First-principles data

[PBEsol on r2SCAN+rVV10 geometries] Ruddlesden-Popper Sr₅Ti₄O₁₃ with 4 Sr replaced by Ca per 2 formula units, lowest-energy ordering found, stress-free, space group C2221, RP reference cell with a ≤ b (remark: not checked against measurements): average Born effective charge of Ti along the a axis = 7.09 e, mean Born charge of titanium in the b direction = 7.09 e, mean Ti Born charge Z* parallel to the c axis = 6.43 e, average Born effective charge of O along the a axis = -3.13 e, mean Born charge of oxygen in the b direction = -3.13 e, mean O Born charge Z* parallel to the c axis = -2.98 e
[PBEsol on r2SCAN+rVV10 geometries] (In, Sb) co-doped anatase TiO₂ (1 In_Ti + 1 Sb_Ti in 16 f.u.), most stable configuration found, fully relaxed cell, P1 symmetry, ideal anatase axes with a ≤ b (remark: not checked against measurements): average Born effective charge of Ti along the a axis = 6.32 e, mean Born charge of titanium in the b direction = 6.24 e, mean Ti Born charge Z* parallel to the c axis = 5.55 e, average Born effective charge of Sb along the a axis = 5.82 e, mean Born charge of antimony in the b direction = 5.97 e, mean Sb Born charge Z* parallel to the c axis = 5.05 e